Crystal & Space group & System & Functional & Remark & Defect formation energy at the valence band maximum (q = +2) [eV] & Defect formation energy at the valence band maximum (q = +1) [eV] & Defect formation energy at the valence band maximum (q = 0) [eV] & Defect formation energy at the valence band maximum (q = -1) [eV] & ΔH_f (E_F = E_VBM + E_g/2) [eV] \\
\hline
Al3YN4 & Cm, no. 8 & Co interstitial defect (Co_i), alloy with ordered site occupancies, growth conditions best suited to forming the defect, μ_Co − μ_Co(elemental) = 0 eV & r2SCAN with HSE06 band edges & a lower state may be missing; not checked against measurements & -1.15 & 0.22 & 2.82 & 6.07 & 2.07 \\